Calculated properties

- TiTaNb2Co8 in P-4m2: PBEsol a-axis lattice constant 4.683 Å, lattice parameter c 6.624 Å
- Co3Pd4Ni in P-6m2, Ag substituting for Pd (site 2 of 2), 2.78% Ag: PBEsol a-axis lattice constant 2.647 Å, lattice parameter c 16.84 Å, average distance from the dopant site to its 12 nearest neighbors 2.689 Å, change in average atomic volume 0.149 %
- Y2Pd3RhGe4 in C222, Pt substituting for Pd (4-fold site), 1 in 9: r2SCAN a-axis lattice constant 5.778 Å, b-axis lattice constant 5.778 Å, lattice parameter c 10.79 Å, average distance from the dopant site to its 4 nearest neighbors 2.498 Å, change in average atomic volume -0.009 %
- monoclinic Mg₇In in C2/m, Ag incorporated on the In sublattice, on 1 of 4 sublattice sites: r2SCAN a-axis lattice constant 6.306 Å, b-axis lattice constant 6.299 Å, lattice parameter c 9.459 Å, average distance from the dopant site to its 12 nearest neighbors 3.086 Å, change in average atomic volume -1.382 %
- monoclinic In₂Ga₂PAs₃ in Pm, Sb incorporated on the P sublattice, on 1 of 4 sublattice sites: r2SCAN a-axis lattice constant 5.873 Å, b-axis lattice constant 4.141 Å, lattice parameter c 8.326 Å, average distance from the dopant site to its 4 nearest neighbors 2.667 Å, change in average atomic volume 2.204 %
- Ag4CdGe2S7 in Cc, Sn substituting for Ge (site 2 of 2), 1 in 4: r2SCAN a-axis lattice constant 17.69 Å, b-axis lattice constant 6.899 Å, lattice parameter c 10.62 Å, average distance from the dopant site to its 4 nearest neighbors 2.417 Å, change in average atomic volume 1.923 %
- hexagonal CaMg₆Zn₆ in P6/mmm: r2SCAN a-axis lattice constant 5.406 Å, lattice parameter c 9.561 Å, volumetric mass density 3.967 g/cm3, mean nearest-neighbour distance 2.810 Å, minimum interatomic distance 2.703 Å
- cubic TiCr₂Mn in F4̄3m, vanadium incorporated on the Cr sublattice (next to 4 Cr and 4 Ti), on 1 of 16 sublattice sites: r2SCAN a-axis lattice constant 5.784 Å, average distance from the dopant site to its 8 nearest neighbors 2.528 Å, change in average atomic volume 0.475 %